DFT results

| compound | space group | case | functional | remark | result |
|---|---|---|---|---|---|
| Zr2Ge2PCl | P4mm | Sn substituting for Ge, 1 in 8 | PBE | doubtful | near-Fermi-level density of states (DOS, window half-width ≈ 0.4 eV) 0.248 states/eV per atom |
| copper thallium telluride (Cu<sub>2</sub>TlTe<sub>2</sub>) | #139 | Va<sub>Cu</sub>[0] center, vs. pure elements, 25 atoms/cell | r²SCAN | - | defect formation enthalpy ΔH<sub>f</sub> 0.6 eV |